DFT results

Sn2PbFe3 in #191 / HSE12s (remark: not the ground state) / density of states within about 0.2 eV of the Fermi energy: 0.331 states/eV per atom / degree of spin polarisation around EF: 0.94 % / largest on-site spin moment: 3.227 μB
Hf2NbTe2 in I4/mmm / HSE06+D3(BJ) / density of states within about 0.2 eV of the Fermi energy: 0.389 states/eV per atom
TiSTe in #187, at 3 GPa / DFT (LDA) / density of states within about 0.2 eV of the Fermi energy: 0.878 states/eV per atom / largest on-site spin moment: 0.000 μB / degree of spin polarisation around EF: 5.75 %
InGaSb2 in R3m / DFT-PBEsol / density of states within about 0.2 eV of the Fermi energy: 0.041 states/eV per atom
AlGaZn in #216 / DFT (LDA) / density of states within about 0.2 eV of the Fermi energy: 0.303 states/eV per atom / Fermi-surface average of vF: 11.51 10⁵ m/s
Al3PdZr3Si2 in #189 / DFT-PBEsol / density of states within about 0.2 eV of the Fermi energy: 0.672 states/eV per atom / isotropic shear modulus μ (Hill approximation): 61.75 GPa / polycrystalline Young's modulus (Hill): 161.8 GPa / elastic stiffness c11: 197.9 GPa / elastic stiffness c12: 106.1 GPa / elastic stiffness c13: 115.2 GPa
Zn2Sb in P63/mmc, on the lattice of Au2Sb / HSE12s / density of states within about 0.2 eV of the Fermi energy: 0.408 states/eV per atom
AgSrSi in #194 / r²SCAN-L / density of states within about 0.2 eV of the Fermi energy: 0.902 states/eV per atom
LuZr3 in Pmm2 / DFT-r2SCAN (remark: doubtful: the average over energy may be far from the value at the Fermi level itself, and can even change the other way) / density of states within about 0.2 eV of the Fermi energy: 0.808 states/eV per atom / Fermi-surface average of vF: 2.795 10⁵ m/s
Au2LaGe2 in #139 / MS2 / density of states within about 0.2 eV of the Fermi energy: 0.282 states/eV per atom
SnIn4 in #12, under biaxial strain of +1.5% in the (001) plane / DFT-PBEsol / density of states within about 0.2 eV of the Fermi energy: 0.453 states/eV per atom / average in-plane stress (tensile positive): 1.287 GPa
RhMo2Ti3 in #123 / DFT-HSE06 / density of states within about 0.2 eV of the Fermi energy: 0.847 states/eV per atom
Mn2Hg2CdO5 in #160, with the lattice vectors of CdHg2Zn2O5 / DFT-HSE06 / density of states within about 0.2 eV of the Fermi energy: 0.099 states/eV per atom / degree of spin polarisation around EF: 55.31 % / largest on-site spin moment: 4.104 μB
Pd5FeRu2 in #139 / DFT-r2SCAN (remark: not the ground state) / density of states within about 0.2 eV of the Fermi energy: 1.008 states/eV per atom / degree of spin polarisation around EF: 3.09 % / largest on-site spin moment: 3.596 μB
Ca2MnO3 in Immm / DFT-r2SCAN / density of states within about 0.2 eV of the Fermi energy: 0.112 states/eV per atom / degree of spin polarisation around EF: 8.09 % / largest on-site spin moment: 3.101 μB
Zn2Ir in #225 / DFT-PBEsol / density of states within about 0.2 eV of the Fermi energy: 0.348 states/eV per atom / Fermi-surface average of vF: 6.879 10⁵ m/s / isotropically averaged Drude plasma energy: 5.632 eV / mean ρ0 × λ over crystal directions: 12.37 10⁻¹⁶ Ω m²